| formula | system | functional | remark | ratio of reverse rate constants for H and D, kr(H)/kr(D), at 125 °C | ratio of reverse rate constants for H and D, kr(H)/kr(D), at 400 °C |
|---|---|---|---|---|---|
| Si dangling bond back-bonded to three Si atoms near the HfO2/Si(001) interface | 0.7 Å into the Si from interface 2, the lower (001) face of Si against HfO2, total charge 0, reaction: Si-H + NH3 → Si-NH2 + H2 | r²SCAN + harmonic transition-state theory | one path at one site in one model; an end point may not be fully relaxed; more than one step, with one saddle converged; the products have a lower arrangement; only H's modes are counted; no tunnelling; not checked against measurements | 0.9 | 1.2 |